| formula | symmetry | case | method | remark | result |
|---|---|---|---|---|---|
| bulk SrF2 | Fm-3m | etch reaction SrF2(s) + 2 HNMe2(g) → Sr(NMe2)2(g) + 2 HF(g) | rev-vdW-DF2//r2SCAN+rVV10 | only r2SCAN+rVV10 has a lab check's verdict | energy of the overall reaction per atom removed 7.50 eV |
| amorphous HfO2 with 6.7 OH per nm² | - | surface O atom (bonded to Hf, and to Si of the adsorbate; accepting an H bond from O; level with the adsorbate-free surface's top heavy atom) beside reacted SiH3Cl (split into SiH3 (on O) and Cl (on Hf)), coverage 0.84 per nm² | PBEsol ΔSCF on r2SCAN+rVV10 geometries | its lab check passed, but had no case like this; one small patch, and a learned potential made the glass; other products may be lower | O 1s BE (vs. E_vac of the adsorbate-free surface, one-point calibration to experiment) 535.85 eV; O 1s BE shift from the substrate signal 1.33 eV |